First-principles data

Q: What does r²SCAN+rVV10 give for the etch step (*O)3Zr(OH) + HF(g) → (*O)3ZrF + H2O(g) (HF replacing OH; Zr in place of the reacting Si atom) on α-cristobalite SiO2(101) at a single-silanol coverage of 4.9 groups/nm² (1.63 nm² cell) (remark: the saddle covers only a later part of the step)?
A: The Zr-F distance at the transition state (a bond that the reaction forms) is 1.94 Å, the O-H distance at the transition state (a bond that the reaction forms) is 0.97 Å, the fluorine–hydrogen separation in the transition state for the bond that breaks is 1.90 Å and the zirconium–oxygen separation in the transition state for the bond that breaks is 3.42 Å.

Q: What does r²SCAN+rVV10 give for the etch step *ZrF4 + HF(g) → *ZrF4-F + H (on 1 O) (HF splitting its H-F bond) on fluorinated monoclinic ZrO2(-111), with 18.0 F per nm² (at a site with one Zr that starts bonded to O at 1.97, O at 1.99, O at 2.24, F at 2.02, F at 2.07, F at 2.16 and F at 2.36 Å, 1.33 nm² cell) (remark: the surface is metastable, as it has a lower form)?
A: The Zr-F distance at the transition state (a bond that the reaction forms) is 2.05 Å, the fluorine–hydrogen separation in the transition state for the bond that breaks is 1.36 Å and the lower-bound value of the transition structure's imaginary frequency is 208 1/cm.